Within HSE, the (10-1) surface of Y2CuFeO6 (#14) (terminated by 2 O, with O beneath, from the bulk band edges) is found to have an E_vac − E_VBM of 6.3 eV.
The (100) surface of Ruddlesden-Popper Ba4Zr3S10 (#139) (Ba4Zr3S10-terminated, with Ba4Zr3S10 beneath, from the bulk band edges) was studied in HSE, where its E_vac − E_VBM equals 5.0 eV.
Within r²SCAN, the (01-15) surface of CaAg2(CO3)2 (#148) (O-terminated, with O and O beneath, from the bulk band edges) is found to have an E_vac − E_VBM of 5.6 eV.
The (100) surface of BaFe2Se3 (#6) (Se-terminated, with Ba beneath, from the bulk band edges) was studied in HSE, where its E_vac − E_VBM equals 5.6 eV.
Within HSE, the (20-1) surface of Rb2PaF7 (#15) (terminated by a half-occupied layer of F, with a half-occupied layer of F and F beneath, from the bulk band edges) is found to have an E_vac − E_VBM of 10.3 eV.
The (010) surface of Ca3SiO (#62) (terminated by a half-occupied layer of Ca, with CaSi beneath, from the bulk band edges) was studied in HSE (remark: The ionisation energy lies outside the usual range, so it may be wrong), where its E_vac − E_VBM equals 2.1 eV.
Within r²SCAN, the (010) surface of CaGeO3 perovskite (Pnma) (ending in CaO over O, from the bulk band edges) is found to have an E_vac − E_VBM of 4.4 eV.
The (10-11) surface of Ba4PtO6 (#167) (Ba-terminated, with O beneath, from the bulk band edges) was studied in r²SCAN, where its E_vac − E_VBM equals 3.4 eV.
The (10-11) surface of RhBO3 (#167) (terminated by a half-occupied layer of BO, with O beneath, from the bulk band edges) was studied in r²SCAN, where its E_vac − E_VBM equals 6.3 eV.
Within r²SCAN+rVV10, the (101) surface of bismuthinite (Bi2S3) (#62) (S-terminated, with S beneath, from the bulk band edges) is found to have an E_vac − E_VBM of 6.3 eV.
The (001) surface of tetragonal spinel ZnMn2O4 (terminated by a half-occupied layer of Zn, with Mn2O4 beneath, from the bulk band edges) was studied in r²SCAN+U, where its E_vac − E_VBM equals 5.6 eV.
Within HSE, the (100) surface of BaTeO4 (#14) (O-terminated, with Ba beneath, from the bulk band edges) is found to have an E_vac − E_VBM of 6.1 eV.